FrTl4Cl5 (Immm) / r2SCAN+rVV10 (remark: has imaginary modes; without LO-TO splitting) / highest zone-center phonon frequency 177 cm-1
Ba3GeO4 (Pmn21) / r²SCAN (remark: has imaginary modes; without LO-TO splitting) / highest zone-center phonon frequency 635 cm-1